Simulation summary

Within SCAN, Cs2FI in P4/mbm is found to have a CBM effective mass of 0.40 mₑ.
Within PBEsol, LiAlO2 in P41212 is found to have a formation energy per atom of -2.75 eV per atom. Experimentally, LiAlO2 (P41212) has a formation enthalpy of -1188.7 kJ/mol, or -3.0799 eV/atom (γ, 298.15 K, solution calorimetry).
Within PET-OMat-S (machine-learned potential), the (110) surface of HfZrNbN3 in I4mm (8.9 Å film) is found to have a surface energy σ of 1.15 J/m².
a (100)-oriented NiPtGeSi surface in Pmn2_1, orthorhombic (3.6-Å-thick slab) was studied in r2SCAN, where its electronic DOS in a window of about ±0.2 eV centered on the Fermi energy equals 0.557 states/eV per atom.
Within PBEsol, CdPd5Au3In3Sn3 in P31m, trigonal (well-separated dopants) (remark: doubtful: the cell, or its vacuum, may be too small for this result) is found to have a pair interaction energy E_int (negative values indicate attraction) of 0.122 eV.
Within PBE, a film, in (10-10) orientation, of Nb2C (thickness t ≈ 11 Å) is found to have a WF of 3.24 eV.
Within r2SCAN+rVV10, AlNbO4 in Cmc21 is found to have a V/N of 11.8 Å³/atom.
a (10-11)-oriented mitrofanovite Pt3Te4 surface (10.4-Å-thick slab) was studied in PBE, where its mean nearest-neighbor separation equals 2.630 Å, its vertical distance between the film's topmost and bottommost nuclei equals 9.670 Å and its separation of the closest pair of atoms equals 2.599 Å.
Within r2SCAN+D3(BJ), Sn4TeS3Se4 in P3m1 is found to have a V/N of 26.1 Å³/atom.
Within r2SCAN, a 2D sheet of Sn3Ge3H2 is found to have an electronic DOS in a window of about ±0.2 eV centered on the Fermi energy of 0.052 states/eV per atom.
In2GaSn3 in I-4m2, tetragonal was studied in r2SCAN, where its electronic DOS in a window of about ±0.4 eV centered on the Fermi energy equals 0.526 states/eV per atom.
Within PBE, Ga6P5As in Cm is found to have a calculated largest spacing between adjacent energy levels near the Fermi level of 0.675 eV and a calculated HOMO-LUMO gap of 0.675 eV.
Sb8Se5S7 in Pm was studied in PBE+D3(BJ), where its directional harmonic mean hole mass ⟨1/mh*⟩⁻¹ equals 0.678 mₑ.
Within PBE0@PBE, a (010)-oriented alpha-PbO2-type GeO2 surface (8.1-Å-thick slab) is found to have a calculated band gap of 3.60 eV. As measured, bulk GeO2 (rutile, P42/mnm) has a band gap of 4.68 eV.
The point defect v_S^{×} (next to 1 Hg and 3 Zn) in Hg2Zn2S3Se in P3m1, trigonal (relative to the pure elements, supercell of 32 atoms) was studied in r2SCAN, where its E_form equals 2.10 eV.
Within LDA, the point defect v_Ti^{×} in Sr2TiMnO6 in I4/m, tetragonal (simulation box of 40 atoms) is found to have a cell spin magnetic moment of 8 μB and a maximum atom-resolved spin moment of 1.665 μB.
A 2D sheet of Ga8Se7S in Cm, monoclinic (N = 2 layers) was studied in PBE+D3(BJ) (remark: doubtful), where its energy of cleavage equals 0.33 J/m².
Within PBEsol, the point defect Al_Si (site 1 of 2) in TaSiC2 in P3m1, trigonal (1 out of 8) is found to have an electronic DOS in a window of about ±0.4 eV centered on the Fermi energy of 0.223 states/eV per atom.
a (10-10)-oriented CoAg surface in P6_3/mmc, hexagonal (4.6-Å-thick slab) was studied in PBEsol, where its surface energy σ equals 1.20 J/m².
Within PBE0, a neutral O vacancy (site 1 of 5) in B-type Sc2O3 in C2/m (45-atom cell) is found to have a calculated largest spacing between adjacent energy levels near the Fermi level of 3.290 eV and a calculated HOMO-LUMO gap of 2.432 eV. When undoped Sc2O3 (Ia-3) is measured, the band gap is 5.9 eV (single crystal).
a (101)-oriented Zr2Ir surface in I4/mcm, tetragonal (8.5-Å-thick slab) was studied in optB88-vdW, where its surface energy σ equals 2.03 J/m².
Within PBEsol, a (111)-oriented Ta3Cu surface in Pm-3m, cubic (4.6-Å-thick slab) is found to have a WF of 4.59 eV.
A 2D sheet of PbBr2 in Cmce, orthorhombic (1-layer slab) was studied in rev-vdW-DF2, where its electron affinity χ equals 4.41 eV.
Within PW91, the (100) surface of HfWTe8 in P422 (19.4 Å film) is found to have an electronic DOS in a window of about ±0.2 eV centered on the Fermi energy of 0.522 states/eV per atom.
The (110) surface of B2 NiAl in Pm-3m (6.1 Å film) was studied in SevenNet-0 (machine-learned potential), where its surface energy σ equals 1.19 J/m².
a (100)-oriented Na2Au surface in I4/mcm, tetragonal (14.8-Å-thick slab) was studied in PET-MAD-S 1.6 (machine-learned potential), where its surface energy σ equals 0.43 J/m².
Within HSE06@PBE, a 2D sheet of AgSO3F in C2/m, monoclinic (N = 2 layers) is found to have a calculated direct band gap of 3.943 eV.
The point defect Ta_Zr in ZrTiSi4 in F222, orthorhombic (1 out of 6) was studied in SCAN, where its electronic DOS in a window of about ±0.4 eV centered on the Fermi energy equals 0.321 states/eV per atom.
A neutral Li-on-Ag antisite in Li3Ag in Fm-3m (32-atom cell) was studied in vdW-DF-cx, where its electronic DOS in a window of about ±0.4 eV centered on the Fermi energy equals 0.382 states/eV per atom.
nickeline (NiAs) in P6_3/mmc, hexagonal was studied in SevenNet-0 (machine-learned potential), where its formation energy per atom equals -0.30 eV per atom. Experimentally, it has a formation enthalpy of -72 kJ/mol (hexagonal, 298 K).
Within r2SCAN, LiAsSe2 in C2/m is found to have a directional harmonic mean hole mass ⟨1/mh*⟩⁻¹ of 0.314 mₑ.
Within LDA, the point defect Hf_Zr in AuBe5-type ZrCu5 (1 out of 4) is found to have an electronic DOS in a window of about ±0.4 eV centered on the Fermi energy of 0.455 states/eV per atom.